DFT results

With DFT (r2SCAN), we obtain for triclinic Gd4Zr3O12 (P1) a c_V(298 K) of 0.345 J/(g K).

With r²SCAN+U, we obtain for BaCr2(P2O7)2 (P-1) a c_V(298 K) of 0.562 J/(g K).

Calculations on rhombohedral Mg3Al2Se6 (R3) with r²SCAN+rVV10 yield a c_V(298 K) of 0.414 J/(g K).

With DFT (r2SCAN), we obtain for orthorhombic Y2SiO4S (Pbcm) a c_V(298 K) of 0.490 J/(g K).

Calculations on hexagonal Ba2TeS (P63/mmc) with r²SCAN+rVV10 yield a c_V(298 K) of 0.224 J/(g K).

With r²SCAN+U, we obtain for tetragonal Zn2VO(PO4)2 (I4cm) a c_V(298 K) of 0.606 J/(g K).

With r²SCAN+U, we obtain for orthorhombic Sr2YFeO5 (Cmc21) a c_V(298 K) of 0.466 J/(g K).

Calculations on trigonal Pd3V2S8 (P-3m1) with r²SCAN+rVV10 yield a c_V(298 K) of 0.415 J/(g K).

With r²SCAN+U, we obtain for monoclinic Co2As2O7 (Cm) a c_V(298 K) of 0.533 J/(g K).

Calculations on KTb2CuS4 (Cmcm) with DFT (r2SCAN) yield a c_V(298 K) of 0.339 J/(g K).

Calculations on rhombohedral KGdTe2 (R-3m) with r²SCAN+rVV10 yield a c_V(298 K) of 0.216 J/(g K).

With DFT (r2SCAN), we obtain for κ-Al2O3 a c_V(298 K) of 0.776 J/(g K).

Calculations on Pb(OH)Cl (Pnma) with DFT (r2SCAN) yield a c_V(298 K) of 0.301 J/(g K).

Calculations on triclinic MnFeTi2O6 (P1) with r²SCAN+U yield a c_V(298 K) of 0.632 J/(g K).

With DFT (r2SCAN), we obtain for monoclinic K2Cr2O7 (C2/c) a c_V(298 K) of 0.697 J/(g K).

Calculations on orthorhombic SrZnO2 (Pnma) with DFT (r2SCAN) yield a c_V(298 K) of 0.458 J/(g K).